Within DFT-r2SCAN, a vanadium atom occupying a Pt lattice site (next to 3 Pt and 3 Te) in mitrofanovite Pt₃Te₄ (1 in every 12 substituted) is found to have a density of states within about 0.4 eV of the Fermi level of 0.344 states/eV per atom. The (11-20) surface of MgZn3Se3Te (P3m1) (4.1 Å film) was studied in HISS (remark: doubtful: it includes the strain energy of another functional's geometry), where its surface energy equals 0.29 J/m2. The neutral V_{Al} defect (6-fold site) in Al₅Ba₄GaSr (P6̄m2) (33-atom supercell) was studied in DFT-r2SCAN, where its density of states within about 0.4 eV of the Fermi level equals 0.645 states/eV per atom. Within DFT-PBEsol, the CuOSZn (112̄0) surface (P3m1) (d_slab = 6.6 Å) is found to have a mean distance to the nearest neighbour of 1.975 Å, a distance between the film's outermost nuclei of 5.746 Å and a shortest distance between two atoms of 1.841 Å.